formula  symmetry  theory  result
FePd3Au  C2/c  GGA-PBEsol  magnetic moment 0.78 μB/atom
AlScY2N4  I-4  HSE06  computed widest gap near the Fermi level 3.296 eV; computed gap between filled and empty levels 3.296 eV